Calculated properties

Within ωB97M-V//ωB97X-D3(BJ), gaseous Ta(NH2)2⁻ (anion of: diamidotantalum) is found to have a ground-state spin multiplicity of 3.
gaseous IrFCl⁺ (cation of: chlorofluoroiridium) was studied in ωB97M-V//ωB97X-D3(BJ), where its ground-state spin multiplicity equals 5.
gaseous Sn(iPr)⁺ (cation of: isopropyltin) was studied in ωB97M-V//ωB97X-D3(BJ), where its ground-state spin multiplicity equals 1.
gaseous IrF2 was studied in ωB97M-V//PBE0-D3(BJ), where its ground-state spin multiplicity equals 4.
Within ωB97M-V//ωB97X-D3(BJ), gaseous TaHCl⁺ (cation of: chlorohydridotantalum) is found to have a ground-state spin multiplicity of 3.
Within ωB97M-V//ωB97X-D3(BJ), gaseous RhI(CO)3 (name: tricarbonyliodorhodium) is found to have a ground-state spin multiplicity of 1.
Within ωB97M-V//PBE0-D3(BJ), gaseous CrCl2 is found to have a ground-state spin multiplicity of 5.
Within ωB97M-V//ωB97X-D3(BJ), gaseous TaEt⁺ (rearranged, cation of: ethyltantalum) is found to have a ground-state spin multiplicity of 4.
Within ωB97M-V//ωB97X-D3(BJ), gaseous SiPh(OMe) (name: methoxo(phenyl)silicon) is found to have a ground-state spin multiplicity of 1.
gaseous [Ag(OH)]2 was studied in ωB97M-V//PBE0-D3(BJ), where its ground-state spin multiplicity equals 1.
gaseous FeOF⁺ (cation of: fluorooxoiron) was studied in ωB97M-V//ωB97X-D3(BJ) (remark: a ground state's spin is unsure), where its ground-state spin multiplicity equals 5.
gaseous Y(SH)⁻ (anion of: (sulfanyl)yttrium) was studied in ωB97M-V//ωB97X-D3(BJ), where its ground-state spin multiplicity equals 2.
Within ωB97M-V//ωB97X-D3(BJ), gaseous Mo(CO)⁻ (anion of: carbonylmolybdenum) (remark: a ground state's spin is unsure; spin-contaminated) is found to have a ground-state spin multiplicity of 4.
Within ωB97M-V//PBE0-D3(BJ), gaseous IrBr2 (remark: spin-orbit coupling is treated only roughly) is found to have a ground-state spin multiplicity of 4.
Within ωB97M-V//ωB97X-D3(BJ), gaseous Ru(chd)⁺ (cation of: (1,3-cyclohexadiene)ruthenium) is found to have a ground-state spin multiplicity of 2.
gaseous Nb(OH)3 (name: trihydroxoniobium) was studied in ωB97M-V//ωB97X-D3(BJ) (remark: a ground state's spin is unsure), where its ground-state spin multiplicity equals 1.
gaseous NiI(NH2) (name: amidoiodonickel) was studied in ωB97M-V//ωB97X-D3(BJ), where its ground-state spin multiplicity equals 3.
Within ωB97M-V//PBE0-D3(BJ), gaseous Fe(CO)4(thf) (thf: tetrahydrofuran) is found to have a ground-state spin multiplicity of 1.
Within ωB97M-V//ωB97X-D3(BJ), gaseous ZrCl2(OtBu)⁻ (anion of: (tert-butoxo)dichlorozirconium) is found to have a ground-state spin multiplicity of 1.
gaseous IrBr2⁺ (cation of: iridium dibromide) was studied in ωB97M-V//ωB97X-D3(BJ) (remark: a ground state's spin is unsure), where its ground-state spin multiplicity equals 5.
Within ωB97M-V//ωB97X-D3(BJ), gaseous Mo(MeCp)2 (name: bis(methylcyclopentadienyl)molybdenum) is found to have a ground-state spin multiplicity of 3.
gaseous MnH2⁻ (anion of: manganese dihydride) was studied in ωB97M-V//ωB97X-D3(BJ), where its ground-state spin multiplicity equals 5.
gaseous BiMe2 was studied in ωB97M-V//PBE0-D3(BJ), where its ground-state spin multiplicity equals 2.
gaseous TiCl3(NH3)⁺ (cation of: amminetrichlorotitanium) was studied in ωB97M-V//ωB97X-D3(BJ), where its ground-state spin multiplicity equals 1.
gaseous Ti(NMe2)2⁻ (anion of: bis(dimethylamido)titanium) was studied in ωB97M-V//ωB97X-D3(BJ), where its ground-state spin multiplicity equals 2.
gaseous Pt(iPr-fmd)2 (iPr-fmd: N,N'-diisopropylformamidinato) was studied in ωB97M-V//PBE0-D3(BJ), where its ground-state spin multiplicity equals 1.
gaseous Zr(NMe2)⁺ (rearranged, cation of: (dimethylamido)zirconium) was studied in ωB97M-V//ωB97X-D3(BJ), where its ground-state spin multiplicity equals 3.
Within ωB97M-V//PBE0-D3(BJ), gaseous Mn(iPr-amd)2 (iPr-amd: N,N'-diisopropylacetamidinato) is found to have a ground-state spin multiplicity of 6.
gaseous MoCpBr⁻ (anion of: bromo(cyclopentadienyl)molybdenum) was studied in ωB97M-V//ωB97X-D3(BJ), where its ground-state spin multiplicity equals 2.
Within ωB97M-V//ωB97X-D3(BJ), gaseous CoF(CO)3 (name: tricarbonylfluorocobalt) (remark: a ground state's spin is unsure) is found to have a ground-state spin multiplicity of 3.
Within ωB97M-V//PBE0-D3(BJ), gaseous Rh(Me-amd)3 (Me-amd: N,N'-dimethylacetamidinato) is found to have a ground-state spin multiplicity of 1.
Within ωB97M-V//ωB97X-D3(BJ), gaseous Mo(MeCp)(CO) (name: carbonyl(methylcyclopentadienyl)molybdenum) (remark: a ground state's spin is unsure) is found to have a ground-state spin multiplicity of 2.